DFT-r2SCAN gives Mg on B's site next to a vacancy of N in h-BN (P63/mmc) (at the measured lattice, charge 0) (remark: such values missed their lab check) an initial-state N 1s binding-energy shift from the perfect crystal (mean over 2 atoms 2.2 Å from the defect's centre) of -2.30 eV, an initial-state N 1s binding-energy shift from the perfect crystal (mean over 2 atoms 2.5 Å from the defect's centre) of 0.43 eV, an initial-state N 1s binding-energy shift from the perfect crystal (one atom 2.9 Å from the defect's centre) of 0.93 eV and an initial-state N 1s binding-energy shift from the perfect crystal (mean over 2 atoms 3.1 Å from the defect's centre) of 0.33 eV.